reaction AlH(CH3)2* → Al(CH3)2* + H* on Al-terminated θ-CuAl2(001) precovered with 6.8 CH3 per nm², surface cell area 1.46 nm² | rev-vdW-DF2 (remark: the barrier may be too high, as the path starts above the reactants' lowest state; the surface itself rearranges; the layer rearranges into a higher form than its reference, and a lower one may exist) | d$_{TS}$(Al-H), breaking bond: 2.45 Å | transition-state imaginary-mode wavenumber with immobile slab atoms, sign dropped: 444 cm⁻¹ | net adsorbate charge at the transition state from Bader analysis: -0.27 e | ZPE difference between transition state and initial state: -0.04 eV
the gas-phase oxidative addition Ir(EtCp)(CO) + H2 → IrH2(EtCp)(CO) | ωB97M-V//ωB97X-D3(BJ) (remark: this method missed its lab check on activation energies; strong spin-orbit coupling is left out) | activation enthalpy ΔH‡ at 298 K for the triplet pathway from isolated reactants: 48.4 kJ/mol